Computed values

r2SCAN+rVV10 gives a freestanding (110)-oriented HfO2 thin film 8 cation layers thick, cut from the ferroelectric orthorhombic Pca2_1 phase (polar axis along c, 3 H2O adsorbed on each surface per 36 Å² cell) (remark: the same calculation in HSE06 missed its lab check; sensitive to the arrangement of H; the k-mesh can miss a band edge) an IE from the bulk valence band edge (two-face mean) of 5.80 eV.
r2SCAN+rVV10 predicts that an unsupported 8-cation-layer Hf0.5Zr0.5O2 (-101) slab cleaved from the monoclinic P21/c phase (hafnium and zirconium occupying alternate planes, 1 HCl added to each face of the 35 Å² cell) (remark: not checked against measurements; sensitive to the arrangement of H; the k-mesh can miss a band edge) has an ionisation potential averaged over the two faces of 8.00 eV, an electron affinity averaged over both surfaces of 3.73 eV and a theoretical E_g (counting any surface states) of 4.28 eV.
HSE06 on r2SCAN+rVV10 geometries predicts that a freestanding (111)-oriented ZrO2 thin film 2 cation layers thick, cut from the ferroelectric orthorhombic Pca2_1 phase (polar c axis, bare surfaces) (remark: this method missed its lab check; the k-mesh can miss a band edge) has a bulk-referenced IP on the positive side of the polarization of 7.79 eV and an IE from the bulk valence band edge (P⁻ face) of 8.18 eV.